Simulation summary

NaLuHf2O4F4 (space group I-42m, tetragonal) was studied in r2SCAN meta-GGA, where its ion-clamped dielectric constant (r²SCAN) equals 3.35. Within r2SCAN meta-GGA, BaBiCuS$_3$ (space group P4/nmm) is found to have a calculated E$_g$ of 0.00 eV. LiYCu2O4 (space group I41/a) was studied in r2SCAN meta-GGA, where its formation energy from the elements equals -1.57 eV atom⁻¹. Ba$_2$S$_3$ (space group Immm) was studied in DFT (PBE), where its calculated E$_g$ equals 1.41 eV. Within HSE06 hybrid DFT, Tl$_4$Pb$_3$Se$_3$S$_2$ (space group R$\bar{3}$m) is found to have a calculated E$_g$ of 0.19 eV. NiMnCr$_2$O$_6$ (space group R3) was studied in DFT (PBE), where its largest atom-resolved magnetic moment equals 2.53 Bohr magnetons. Within r2SCAN meta-GGA, Tm$_2$SeS$_2$ (space group C2) (remark: 4f levels left out) is found to have a calculated E$_g$ of 2.66 eV. Mg$_4$Mn$_2$TiO$_8$ (space group I4/mmm) was studied in HSE06 hybrid DFT, where its calculated E$_g$ equals 3.18 eV.